Simulation summary

Crystal  Space group  Case  Method  Remark  Result
gaseous AsMe2(NiPr2)  -  name: (diisopropylamino)dimethylarsine  ωB97M-V//ωB97X-D3(BJ)  not checked against measurements  vertical ionization energy 7.49 eV
cubic boron nitride  -  Mg(B) center, M_tot = 2 μ_B at q = +1, M_tot = 1 μ_B at q = 0  r²SCAN  one charge would lose its carrier to a band; depends on the cell's size; this method missed its lab check  (+/0) level relative to the valence band maximum -0.09 eV; donor ionization energy (+/0) 5.08 eV
amorphous phase of SnO₂  -  one N2 molecule  PBE0-D3(BJ) on r2SCAN+rVV10 geometries  not checked against measurements; a learned potential made the glass; for the intact gas, which may also react with the glass  E_sol (most stable site, vs. free gas, < 0 if bound, median of 5 cells) 1.42 eV
W2C  P-31m  dissolved Os, rich limits set by the pure elements or spontaneous vacancies, ignoring other compounds  PBEsol on r2SCAN geometries  the same calculation in r2SCAN missed its lab check  equilibrium activation energy Q for diffusion via W vacancies in the W-rich limit, measured from its lowest-energy site 4.39 eV; Q (V_W mechanism, equilibrium, C-rich, from the most stable site) 4.28 eV